Au5/Ru(0001), lowest-energy structure found, unreacted with the surface | r²SCAN+rVV10 (remark: this method missed its lab check; a larger cell may hold a lower, longer shape; the program warned about an electronic state) | average adatom–adatom binding energy per atom of the cluster, isolated-adatom reference (positive = attractive): 0.15 eV | detachment energy of one atom to an isolated adatom: 0.28 eV
adsorbed N atom on Ir(111) | r²SCAN+rVV10//rev-vdW-DF2 (remark: the same calculation in rev-vdW-DF2 missed its lab check) | energy of formation from NH₃(g) and H₂(g): 0.52 eV
low-density amorphous InGaZnO₄ (5.24 g/cm³), O atom (neighbours Ga at 1.85 Å (which has 4 O), Zn at 1.91 Å (3 O), Zn at 2.06 Å (4 O), Zn at 2.08 Å (3 O); 3.04 Å from the defect) at an O vacancy (charge 0; the missing O was bonded to 1 Ga and 3 Zn; nearest metals Ga at 1.6 Å, Zn at 1.7 Å, Zn at 2.5 Å, Zn at 2.6 Å and Zn at 3.7 Å) | r²SCAN ΔSCF (remark: not checked against measurements; a learned potential made the glass) | O 1s XPS binding energy shift vs. the mean over O atoms in the defect-free film: 0.59 eV
CoCl₂ (101̄4) surface, reaction Co(py)* + 2 Cl* → Co vacancy + CoCl2(py)(g) (py = pyridine) at a top Co atom (originally bonded to 5 Cl), 1.49 nm² supercell | r²SCAN+rVV10 (remark: not checked against measurements) | energy required for desorption of the etch product: 2.71 eV
a-SiN:H ([H] = 20 at.%, cell composition Si₄₄N₆₂H₂₆), reaction Si-N + NH3 → Si-NH2 + H-N of one molecule with one Si-N bond, attack on Si bonded to 1 H and 3 N, at one 1.78 Å bond chosen for a low-energy TS, the leaving N linking 3 Si with angles of 107° and 120° to that bond | rev-vdW-DF2 on r²SCAN+rVV10 geometries (remark: not checked against measurements; the glass is a bond-switching model) | reactant complex energy with respect to the isolated molecule and the empty glass: 0.27 eV
Si(100)-(2×1) surface with every surface dimer terminated by one F per atom, etch step (*Si)2(*SiF)Si• + F2(g) → (*Si)2(*SiF)SiF + F(g) (the dangling bond taking F from F2), 1.18 nm² supercell | HSE06-D3(BJ)//r²SCAN+rVV10 with a CCSD(T) cluster correction (remark: not checked against measurements; other bonds change too; the path was followed in a higher electronic state) | reaction energy before product desorption, relative to the separated reactants: -7.72 eV | E_des of the gaseous product: 3.53 eV
H/W(110) with 4.7 H atoms nm⁻² adsorbed on the originally clean surface, 0.85 nm² supercell | RPBE//r²SCAN+rVV10 (remark: r2SCAN+rVV10 missed its lab check on level shifts) | Φ: 4.55 eV | ΔΦ relative to the unmodified surface: -0.10 eV
alpha-quartz SiO₂, F–Sn complex (F_O–Sn_Si), charge 0, spin 1/2, about C1 symmetry, nucleus: Sn with 3 O at 1.93 to 1.97 Å, part of the defect and with the most spin | r²SCAN on HSE06 geometries | Voronoi spin population of the atom: 0.493 electrons
two-atom system of uncharged Ar and Pd in free space, most stable electronic state found, E = 0 for the dissociated atoms | scalar-relativistic MP2 (remark: not checked against measurements) | two-body interaction energy at 2.2 Å separation: 0.050 eV | two-body interaction energy at 2.4 Å separation: -0.107 eV
amorphous HfO₂ with 6.7×10¹⁴ OH/cm², reaction [C2H5S]* + HfCl4 → Cl* + [C2H5S]HfCl3 at a full inhibitor layer of ethanethiol (bound by EtSH + OH* → C2H5S* + H2O; 3.3 per nm²), less one molecule per cell,, in-plane cell area 1.19 nm², pressure of the gas 10 Pa | transition-state theory on r²SCAN+rVV10 (remark: not checked against measurements; from a constrained structure, not a true saddle; in the adsorbed product the ligand only bridges to the surface; one patch of a glass that a learned potential made; the true top may be higher; with estimated vibrations) | log10 of the site-normalised net rate (s⁻¹) at 150 °C, parallel reactions not considered: -5.6 | log10 of the site-normalised net rate (s⁻¹) at 250 °C, parallel reactions not considered: -0.7 | log10 of the site-normalised net rate (s⁻¹) at 350 °C, parallel reactions not considered: 2.6
gaseous SbOBr, name: bromooxoantimony | binary-encounter-Bethe (BEB) theory on Hartree-Fock orbitals with an ωB97M-V threshold (remark: not checked against measurements) | σ_ion (total, electron impact, 100 eV): 8.83 Å² | σ_ion (total, electron impact, 200 eV): 6.83 Å² | σ_ion (total, electron impact, 500 eV): 3.93 Å² | σ_ion (total, electron impact, 1000 eV): 2.36 Å²
CuAl₂ (No. 140), P bound to the Al vacancy, 2 Cu and 4 Al around the phosphorus atom | PBEsol on rescaled r²SCAN geometries (remark: not checked against measurements) | interstitial P–vacancy binding energy without zero-point correction (positive = attractive): 2.11 eV | P–vacancy binding energy (relative to interstitial P, positive for attraction, with r2SCAN ZPE correction): 2.12 eV